monoclinic hafnia, F-Nb pair (Fᵢ–Nb(Hf)), charge -2, spin 1, about C1 symmetry, nucleus: O with 2 Hf at 2.00 to 2.01 Å and 1 Nb at 2.09 Å, 2.09 Å from the atom with the most spin | DD-PBE0 on HSE06 geometries (remark: the sign means little, as η is near 1) | ¹⁷O quadrupolar coupling constant C_Q: 1.78 MHz
m-zirconium dioxide, Nb-La pair (Nb(Zr)–La(Zr)), charge -1, spin 1/2, about C1 symmetry, nucleus: O with 1 Nb at 2.04 Å and 2 Zr at 2.10 to 2.14 Å, 2.04 Å from the atom with the most spin | r2SCAN on HSE06 geometries | ¹⁷O quadrupolar coupling constant C_Q: -1.56 MHz | N↑ − N↓ in the atom's Voronoi cell: 0.030 electrons
ordered Hf₀.₅Zr₀.₅O₂ (space group Pc, No. 7), W-N pair (W(Hf)–N(O)), polar orthorhombic phase, Hf and Zr in alternate (001) planes, charge 0, spin 1/2, on the O site with 2 Hf and 1 Zr at a mean 2.11 Å, about C1 symmetry, nucleus: O with 1 Hf at 2.02 Å and 2 Zr at 2.03 to 2.14 Å, 2.77 Å from the atom with the most spin | r2SCAN on HSE06 geometries (remark: the sign means little, as η is near 1) | ¹⁷O quadrupolar coupling constant C_Q: -0.81 MHz
alpha-aluminum oxide, Rh interstitial, charge 0, spin 1/2, about C1 symmetry, nucleus: O with 4 Al at 1.89 to 2.01 Å and 1 Rh at 2.41 Å, 2.41 Å from the atom with the most spin | r2SCAN on HSE06 geometries (remark: the sign means little, as η is near 1) | ¹⁷O quadrupolar coupling constant C_Q: -1.51 MHz
cubic yttria, Zr-Ca pair (Zr(Y)–Ca(Y)), charge +1, spin 1/2, on the Y site with 6 O at a mean 2.28 Å and the Y site with 6 O at a mean 2.28 Å, about C1 symmetry, nucleus: O with 3 Y at 2.30 to 2.54 Å and 1 Ca at 2.50 Å, with the most spin | r2SCAN on HSE06 geometries | ¹⁷O quadrupolar coupling constant C_Q: -11.8 MHz | N↑ − N↓ in the atom's Voronoi cell: 0.641 electrons